DFT results

Calculations on PbBi₂RuO₆ [Pmm2] (12 GPa) with SCAN yield a computed VBM–CBM gap of 0.00 eV.

Calculations on Ni₃Cu₃In₂ [Pmm2] with r2SCAN meta-GGA yield a computed VBM–CBM gap of 0.00 eV.

Calculations on MgCoNi₂C [P4/mmm] with DFT (PBE) yield a computed VBM–CBM gap of 0.00 eV.

Calculations on ordered Sn₀.₂Si₀.₈C [R3m] with PW91 yield a computed VBM–CBM gap of 1.11 eV.

Calculations on MoSeTe [P-3m1] with TPSS yield a computed VBM–CBM gap of 0.44 eV.

With DFT (PBE), we obtain for LiIrAl₂ [Fm-3m] (keeping the LiIrGa₂ lattice) a computed VBM–CBM gap of 0.00 eV.

Calculations on ordered GaP₀.₅As₀.₂₅Sb₀.₂₅ [I-4] with HSE06@PBE yield a computed VBM–CBM gap of 1.44 eV.

Calculations on ordered Ga₀.₅Al₀.₅As₀.₅Sb₀.₅ [P3m1] (under biaxial strain of -1.5% in the (0001) plane) with PBE0 (remark: doubtful: the run may have ended in a false, metastable or unconverged electronic or spin state) yield a computed VBM–CBM gap of 0.48 eV.